Calculated properties

PBEsol on HSE06 geometries run on aluminum nitride (AlN), Co_{Al} center, charge -1, spin 3/2, about C3v symmetry, nucleus: Al with 4 N at 1.86 to 1.90 Å, 3.07 Å from the atom with the most spin, mean of 3 alike finished: ²⁷Al C_Q = -2.70 MHz, site spin magnetisation (Voronoi-cell integration) = 0.007 electrons
r2SCAN on HSE06 geometries run on α-Al2O3 (R-3c), Pd on Al's site, charge -1, spin 1, about C3 symmetry, nucleus: Al with 6 O at 1.84 to 2.01 Å, 2.8 Å from the atom with the most spin, mean of 3 alike finished: ²⁷Al C_Q = -1.61 MHz, site spin magnetisation (Voronoi-cell integration) = -0.003 electrons